Simulation summary

Formula, Symmetry, System, Theory, Remark, Surface energy γ [J/m2]
Zn₂Cd₃SeTe₄, No. 119, "(100) surface, thickness t = 6.6 Å", DFT-PBEsol, -, 0.30
Pb2SnSSe2, P-3m1, "(11-20) surface, 8.5 Å film", HISS, doubtful: it includes the strain energy of another functional's geometry, 0.19
PtGeTe, No. 198, "(001) surface, thickness t = 12.5 Å", PET-OMat-S (machine-learned potential), -, 0.67
In₂ZnLaMg, No. 119, "(100) surface, thickness t = 4.5 Å", PET-OMat-S (machine-learned potential), -, 0.77
Pd₇V, No. 139, "(100) surface, thickness t = 5.8 Å", SevenNet-l3i5 (machine-learned potential), -, 1.30
ZnCoTi₂, No. 123, "(110) surface, thickness t = 6.3 Å", DFT-PBEsol, -, 1.97
Ti5Rh4Pt, P4/mmm, "(110) surface, 8.2 Å film", DFT (r2SCAN), -, 2.06
SnOsNbLi, No. 216, "(110) surface, thickness t = 8.9 Å", PET-MAD-S 1.6 (machine-learned potential), -, 1.57
Sc₅YS₆, No. 12, "(010) surface, thickness t = 11.0 Å", PET-MAD-S 1.6 (machine-learned potential), -, 1.19
SrAuBi, P-6m2, "(11-20) surface, 11.9 Å film", DFT-PBEsol, -, 0.63
Ga₄InAs₅, No. 119, "(100) surface, thickness t = 8.1 Å", hybrid DFT (HSE06), -, 0.62
Co₅Ir₄, No. 139, "(110) surface, thickness t = 11.0 Å", hybrid DFT (HSE06), doubtful: it includes the strain energy of another functional's geometry, 1.71